Computed values

Compound & Space group & Theory & Result \\
\hline
I$_6$InLiSr$_2$ & R3 & r2SCAN+rVV10 & electrons per atom (filled shells, In 5s) 2.0; band centre from the valence band top (filled shells, In 5s) -2.58 eV; electrons per atom (filled shells, In 5p) 1.0; electrons per atom (filled shells, I 5p) 5.6; band centre from the valence band top (filled shells, I 5p) -2.02 eV \\
ScZnInSn & Pmmm & DFT-r2SCAN & electrons per atom (filled shells, Sc 3d) 2.1; band centre from the Fermi level (filled shells, Sc 3d) -2.00 eV; electrons per atom (filled shells, Zn 3d) 10; band centre from the Fermi level (filled shells, Zn 3d) -7.68 eV; electrons per atom (filled shells, In 5s) 1.3; band centre from the Fermi level (filled shells, In 5s) -5.94 eV \\
O$_{19}$Rb$_2$Si$_8$Zn$_2$ & C2 & DFT-r2SCAN & electrons per atom (filled shells, O 2p) 5.2; band centre from the valence band top (filled shells, O 2p) -3.04 eV \\
AlLuO$_3$ & P6$_3$/mmc & DFT-r2SCAN & electrons per atom (filled shells, O 2p) 5.1; band centre from the valence band top (filled shells, O 2p) -2.85 eV \\
C12H16Cl3N8Rh & P-1 & r2SCAN+rVV10 & electrons per atom (filled shells, Rh 4d) 7.5; band centre from the valence band top (filled shells, Rh 4d) -2.27 eV; electrons per atom (filled shells, C 2p) 2.8; band centre from the valence band top (filled shells, C 2p) -4.79 eV; electrons per atom (filled shells, N 2p) 3.3; band centre from the valence band top (filled shells, N 2p) -5.80 eV \\
C$_{10}$H$_{12}$As$_2$Cl$_4$O$_2$S$_2$ & P2$_1$/c & r2SCAN+rVV10 & electrons per atom (filled shells, As 4p) 2.1; band centre from the valence band top (filled shells, As 4p) -4.19 eV; electrons per atom (filled shells, O 2p) 4.1; band centre from the valence band top (filled shells, O 2p) -5.00 eV; electrons per atom (filled shells, S 3p) 4.1; band centre from the valence band top (filled shells, S 3p) -2.69 eV \\
Ge$_3$PPt$_4$Sr$_2$ & P$\bar{4}$m2 & DFT-r2SCAN & electrons per atom (filled shells, Pt 5d) 9.0; band centre from the Fermi level (filled shells, Pt 5d) -3.85 eV; electrons per atom (filled shells, Ge 4s) 1.6; band centre from the Fermi level (filled shells, Ge 4s) -9.07 eV; electrons per atom (filled shells, Ge 4p) 3.0; band centre from the Fermi level (filled shells, Ge 4p) -3.76 eV \\
BeBr$_4$Rb$_2$ & P2$_1$/m & r2SCAN+rVV10 & electrons per atom (filled shells, Rb 4p) 6.0; band centre from the valence band top (filled shells, Rb 4p) -9.09 eV; electrons per atom (filled shells, Br 4p) 5.5; band centre from the valence band top (filled shells, Br 4p) -1.14 eV \\
Ca$_3$CuGe$_2$ & Pnma & DFT-r2SCAN & electrons per atom (filled shells, Cu 3d) 9.8; band centre from the Fermi level (filled shells, Cu 3d) -2.99 eV; electrons per atom (filled shells, Ge 4s) 1.7; band centre from the Fermi level (filled shells, Ge 4s) -7.86 eV; electrons per atom (filled shells, Ge 4p) 4.1; band centre from the Fermi level (filled shells, Ge 4p) -1.43 eV \\
CuHfPdSi$_2$ & I$\bar{4}$m2 & DFT-r2SCAN & electrons per atom (filled shells, Hf 5d) 3.2; band centre from the Fermi level (filled shells, Hf 5d) -2.89 eV; electrons per atom (filled shells, Pd 4d) 9.3; band centre from the Fermi level (filled shells, Pd 4d) -4.67 eV; electrons per atom (filled shells, Cu 3d) 9.7; band centre from the Fermi level (filled shells, Cu 3d) -3.89 eV \\
As$_2$BaMg & I4/mmm & r2SCAN+rVV10 & electrons per atom (filled shells, Ba 5p) 6.0; band centre from the Fermi level (filled shells, Ba 5p) -13.14 eV; electrons per atom (filled shells, As 4s) 1.8; band centre from the Fermi level (filled shells, As 4s) -10.02 eV; electrons per atom (filled shells, As 4p) 4.4; band centre from the Fermi level (filled shells, As 4p) -1.98 eV \\
Ba$_5$Mn$_4$O$_{21}$Sm$_8$ & I4/m & r2SCAN+U & electrons per atom (filled shells, O 2p) 5.1; band centre from the valence band top (filled shells, O 2p) -3.19 eV \\
Sc4AsP2Se & P2/m & DFT-r2SCAN & electrons per atom (filled shells, P 3p) 4.1; band centre from the Fermi level (filled shells, P 3p) -3.34 eV; electrons per atom (filled shells, Se 4p) 4.8; band centre from the Fermi level (filled shells, Se 4p) -4.64 eV \\
Cs$_4$H$_{10}$Mg$_3$ & Cmce & DFT-r2SCAN & electrons per atom (filled shells, Cs 5p) 6.0; band centre from the valence band top (filled shells, Cs 5p) -7.81 eV; electrons per atom (filled shells, H 1s) 1.7; band centre from the valence band top (filled shells, H 1s) -1.34 eV \\
LaZrSb & I4/mmm & r2SCAN+rVV10 & electrons per atom (filled shells, Sb 5s) 1.4; band centre from the Fermi level (filled shells, Sb 5s) -9.74 eV; electrons per atom (filled shells, Sb 5p) 3.6; band centre from the Fermi level (filled shells, Sb 5p) -3.08 eV \\
AgAlCa & Pnma & DFT-r2SCAN & electrons per atom (filled shells, Ag 4d) 9.8; band centre from the Fermi level (filled shells, Ag 4d) -5.50 eV; electrons per atom (filled shells, Al 3p) 2.9; band centre from the Fermi level (filled shells, Al 3p) -2.25 eV \\
NbZn$_5$ & Cmmm & DFT-r2SCAN & electrons per atom (filled shells, Nb 4d) 5.4; band centre from the Fermi level (filled shells, Nb 4d) -1.90 eV; electrons per atom (filled shells, Zn 3d) 10; band centre from the Fermi level (filled shells, Zn 3d) -7.55 eV \\
Pd$_3$Pt$_4$Ta & I4/mmm & DFT-r2SCAN & electrons per atom (filled shells, Ta 5d) 3.7; band centre from the Fermi level (filled shells, Ta 5d) -4.04 eV; electrons per atom (filled shells, Pd 4d) 9.3; band centre from the Fermi level (filled shells, Pd 4d) -2.91 eV; electrons per atom (filled shells, Pt 5d) 8.9; band centre from the Fermi level (filled shells, Pt 5d) -3.52 eV \\
C8H18MnN16O6 & P-1 & r2SCAN+rVV10 & electrons per atom (filled shells, Mn 3d) 5.2; band centre from the valence band top (filled shells, Mn 3d) -1.66 eV; electrons per atom (filled shells, C 2p) 2.3; band centre from the valence band top (filled shells, C 2p) -6.11 eV; electrons per atom (filled shells, O 2p) 5.0; band centre from the valence band top (filled shells, O 2p) -5.63 eV \\
Li$_3$Pa$_3$Se$_8$Zr & R$\bar{3}$m & DFT-r2SCAN & electrons per atom (filled shells, Pa 6d) 2.5; electrons per atom (filled shells, Pa 5f) 1.8; band centre from the Fermi level (filled shells, Pa 5f) -0.94 eV; electrons per atom (filled shells, Zr 4d) 2.8; electrons per atom (filled shells, Se 4p) 4.6; band centre from the Fermi level (filled shells, Se 4p) -3.69 eV \\
LaN$_3$W & R3m & DFT-r2SCAN & electrons per atom (filled shells, La 5d) 1.2; band centre from the valence band top (filled shells, La 5d) -3.48 eV; electrons per atom (filled shells, La 4f) 0.2; band centre from the valence band top (filled shells, La 4f) -2.13 eV; electrons per atom (filled shells, W 5d) 3.4; band centre from the valence band top (filled shells, W 5d) -4.69 eV \\
AuLaPdSr & Amm2 & DFT-r2SCAN & electrons per atom (filled shells, Au 5d) 9.7; band centre from the Fermi level (filled shells, Au 5d) -4.94 eV \\
CuF$_6$Rb$_2$ & I4/mmm & DFT-r2SCAN & electrons per atom (filled shells, Rb 4p) 6.0; band centre from the valence band top (filled shells, Rb 4p) -7.02 eV; electrons per atom (filled shells, Cu 3d) 8.6; band centre from the valence band top (filled shells, Cu 3d) -4.30 eV; electrons per atom (filled shells, F 2p) 5.6; band centre from the valence band top (filled shells, F 2p) -2.03 eV \\
Nb2PdCu & P4/mmm & DFT-r2SCAN & electrons per atom (filled shells, Nb 4d) 4.3; band centre from the Fermi level (filled shells, Nb 4d) -2.27 eV; electrons per atom (filled shells, Pd 4d) 9.2; band centre from the Fermi level (filled shells, Pd 4d) -3.93 eV; electrons per atom (filled shells, Cu 3d) 9.6; band centre from the Fermi level (filled shells, Cu 3d) -3.32 eV \\